Compound  Space group  Case  Method  Remark  Surface energy σ [J m⁻²]
AlTiN2 (11-20) surface  R-3m  8.7 Å thin film  TM  doubtful: it includes the strain energy of another functional's geometry  3.3
YScAuAg  F-43m  (110) surface, 7.4 Å film  HSE06  doubtful: it includes the strain energy of another functional's geometry  1.1
BaInTaO5  C2/c  (010) surface, 9.7 Å film  MACE-MPA-0+D3(BJ) (machine-learned potential)  -  1.9
Co7Nb2 (001) surface  C2/m  5.8 Å thin film  PET-OMat-S (machine-learned potential)  doubtful  2.4
ScTaCo2Bi2  Pmn21  (100) surface, 8.6 Å film  r²SCAN+rVV10  -  1.8
Pb2Lu (100) surface  I4/mmm  9.6 Å thin film  vdW-DF2  doubtful: it includes the strain energy of another functional's geometry  0.6
L12 AlPt3 (311) surface  -  5.8 Å thin film  r²SCAN+rVV10  doubtful: the cells may differ in a second way, such as a distortion that only some of them made, so their differences needn't come from the stated change  2.4
Pb3SeTe2 (010) surface  C2/c  6.7 Å thin film  PET-OMat-S (machine-learned potential)  -  0.5
MgGa2GeN4  I-42m  (100) surface, 9.2 Å film  r2SCAN  -  3.3
SrPtSb  P-6m2  (11-20) surface, 11.3 Å film  rev-vdW-DF2  doubtful: it includes the strain energy of another functional's geometry  0.9
Zn2Hg3Se2Te3 (010) surface  Cm  4.3 Å thin film  r2SCAN  -  0.2
AuFeSb4 (001) surface  P21/c  12.9 Å thin film  HSE06  doubtful: it includes the strain energy of another functional's geometry  0.6